Computed values

crystal & case & theory & remark & Co 2p3/2 BE (vs. E$_F$, one-point calibration to experiment) [eV] \\
\hline
bare Co(0001) & surface Co atom (bonded to 9 Co, and to Al of the adsorbate; level with the adsorbate-free surface's top heavy atom; one of 3 alike) beside reacted AlMeCl2 (split into CH3Al (on Co) and 2 × Cl (on Co)), coverage 1.19 per nm² & RPBE ΔSCF on r²SCAN+rVV10 geometries & its lab check passed, but had no case like this; its calibration, in a metal, may not carry over; other products may be lower; about the mean of a spin-split line & 778.19 \\